When In3GaAlN5 (space group R3m, no. 160) ((10-10) biaxial strain, ε = -1.5%) is calculated with PBEsol, the theoretical bandgap energy is 0.23 eV. When Bi2GeS (space group I-42d, no. 122) is calculated with LDA (remark: doubtful: it relaxed to a cell whose proportions differ from the given one's by over 8%), the theoretical bandgap energy is 0.00 eV. We ran HSE06 on CsNaGe2H6 (space group Pm, no. 6) and found that its theoretical bandgap energy is 3.08 eV. When TiMo2TaSi4 (space group Pmm2) (+3% uniaxial strain along [010], other dimensions held) is calculated with HISS, the theoretical bandgap energy is 0.00 eV.